crystal & space group & system & theory & remark & isotropic ¹³⁹La hyperfine coupling a [MHz] & axial ¹³⁹La hyperfine coupling b (A∥ = a + 2b) [MHz] \\
\hline
zircon (ZrSiO4) & - & La replacing Zr (LaZr), charge 0, spin 1/2, about C1 symmetry, nucleus: La with 8 O at 2.32 to 2.48 Å, part of the defect, 4.87 Å from the atom with the most spin & HSE & the defect's images may have set the spin's place; the isotropic part lacks core polarization & 11.7 & 7.40 \\
hexagonal lanthanum oxide & P-3m1, No. 164 & Y-Sr pair (YLa–SrLa), charge 0, spin 1/2, about C1 symmetry, nucleus: La with 7 O at 2.37 to 2.76 Å, 4.42 Å from the atom with the most spin & HSE & a lower, rearranged state exists; the isotropic part lacks core polarization & 7.67 & 6.14 \\
HfZrO4 (HZO) & Pc, No. 7 & N-La pair (NO–LaHf), polar orthorhombic phase, Hf and Zr in alternate (001) planes, charge +1, spin 1/2, on the O site with 2 Hf and 2 Zr at a mean 2.19 Å, about C1 symmetry, nucleus: La with 7 O at 2.27 to 2.77 Å and 1 N at 2.64 Å, part of the defect, 2.64 Å from the atom with the most spin & HSE & this charge is never the stable one; the isotropic part lacks core polarization & -9.41 & -2.57 \\
HfSiO4 (hafnium silicate) & I41/amd, No. 141 & Si-La pair (SiHf–LaHf), charge -2, spin 1/2, about C1 symmetry, nucleus: La with 8 O at 2.29 to 2.46 Å, part of the defect, 3.29 Å from the atom with the most spin & r2SCAN on HSE06 geometries & the isotropic part lacks core polarization & 6.84 & 0.84 \\